Simulation summary

* BiAs in R3m, rhombohedral: DFT-r2SCAN bulk modulus 40 GPa
* ScTaRu2 in Fm-3m: DFT-PBEsol bulk modulus 224 GPa
* La4Si3 in I-43d: r2SCAN+rVV10 bulk modulus 54 GPa
* CuCr2S4 in Fd-3m: DFT-r2SCAN bulk modulus 97 GPa